First-principles data

Compound  Symmetry  Case  Theory  Result
Sr₃Ge₂As₄ (010) surface  P2₁/c, monoclinic  Sr₂As-terminated, with As beneath  r²SCAN+rVV10  outward shift δz of outer As atoms with respect to mid-slab 0.11 Å
RuBaO₄ (011) surface  P2₁/c, monoclinic  O-terminated, with O and BaRu beneath  r2SCAN  outward shift δz of outer O atoms with respect to mid-slab -0.03 Å
Fe₅Ge (101̄0) surface  P3̄m1, trigonal  terminated by 2 Fe, with FeGe beneath  r2SCAN  outward shift δz of outer Fe atoms with respect to mid-slab -0.14 Å
Sc₅AsTe₅ (010) surface  C2/m, monoclinic  Sc₅AsTe₅-terminated, with Sc₅AsTe₅ beneath  r²SCAN+rVV10  outward shift δz of outer Sc atoms with respect to mid-slab -0.24 Å; outward shift δz of outer As atoms with respect to mid-slab -0.12 Å
RhMgF₆ (011̄2) surface  R3̄, rhombohedral  terminated by a half layer of F, with 2 F and MgRh beneath  r2SCAN  outward shift δz of outer F atoms with respect to mid-slab 0.08 Å
Rb₃TaO₈ (001) surface  I4̄2m, tetragonal  terminated by a half layer of Rb, with 2 O beneath  r2SCAN  outward shift δz of outer Rb atoms with respect to mid-slab -0.43 Å
B2 W₀.₅Mo₀.₅ (110) surface  Pm3̄m, cubic  WMo-terminated, with WMo beneath  r2SCAN  outward shift δz of outer W atoms with respect to mid-slab -0.11 Å; outward shift δz of outer Mo atoms with respect to mid-slab -0.06 Å
LuNaS₂ (101̄1) surface  R3̄m, rhombohedral  terminated by a half layer of Na, with S beneath  r2SCAN  outward shift δz of outer Na atoms with respect to mid-slab -0.19 Å
FeSi-type RuSi (100) surface  P2₁3, cubic  Ru-terminated, with Si beneath  r2SCAN  outward shift δz of outer Ru atoms with respect to mid-slab -0.20 Å
perovskite FeYO₃ (001) surface  -  O-terminated, with 2 O and Y beneath  r²SCAN+U  outward shift δz of outer O atoms with respect to mid-slab -1.37 Å
Ni₃Fe (101̄0) surface  P6₃/mmc, hexagonal  terminated by 2 Ni, with FeNi beneath  r2SCAN  outward shift δz of outer Ni atoms with respect to mid-slab -0.11 Å
ordered ZnSe₀.₂S₀.₈ (001) surface  I4̄m2, tetragonal  terminated by a half layer of Zn, with S, Zn, S, Zn and Se beneath  r2SCAN  outward shift δz of outer Zn atoms with respect to mid-slab -1.06 Å